{"formula": "MgVN2", "sg": "R-3m", "case": "(10-10) surface, 5.8 Å film", "xc": "HISS", "remark": "doubtful: this k-mesh is coarse for a metal", "E_vac − EF [eV]": 3.73}
{"formula": "Ca5Mg4Y (110) surface", "sg": "P4/mmm, No. 123", "case": "5.5 Å film", "xc": "hybrid DFT (HSE06)", "E_vac − EF [eV]": 2.84}
{"formula": "cobalt ditelluride (CoTe2)", "sg": "C2/m, No. 12", "case": "(100) slab, 9.6 Å film", "xc": "hybrid DFT (HSE06)", "E_vac − EF [eV]": 5.08}
{"formula": "Ti4AlSnC2 (11-20) surface", "sg": "P-6m2, No. 187", "case": "7.7 Å film", "xc": "hybrid DFT (HSE06)", "E_vac − EF [eV]": 3.43}
{"formula": "SrRhCoSi2 (100) surface", "sg": "I-4m2, No. 119", "case": "4.0 Å film", "xc": "BLYP", "E_vac − EF [eV]": 2.98}
{"formula": "CoPt (001) surface", "sg": "I41/amd, No. 141", "case": "9.4 Å film", "xc": "hybrid DFT (HSE06)", "E_vac − EF [eV]": 4.86}
{"formula": "CoNiZnGe", "sg": "F-43m", "case": "(110) surface, 4.0 Å film", "xc": "r2SCAN+rVV10", "E_vac − EF [eV]": 4.59}
{"formula": "Rh2Pt (110) surface", "sg": "I4/mmm, No. 139", "case": "9.5 Å film", "xc": "DFT (r2SCAN)", "E_vac − EF [eV]": 5.31}
{"formula": "ZrIrPtZn (100) surface", "sg": "I-4m2, No. 119", "case": "4.1 Å film", "xc": "MGGAC", "E_vac − EF [eV]": 4.15}
{"formula": "V2MoFe (110) surface", "sg": "Fm-3m, No. 225", "case": "4.1 Å film", "xc": "DFT (PBEsol)", "E_vac − EF [eV]": 4.52}
{"formula": "epsilon-dititanium nitride (110) surface", "case": "13.9 Å film", "xc": "DFT (PBEsol)", "E_vac − EF [eV]": 3.61}
{"formula": "Hf5TaC6", "case": "(010) film, about 15 Å thick ({110} on the underlying cubic axes), with Si for the outermost C", "xc": "HISS", "E_vac − EF [eV]": 4.95}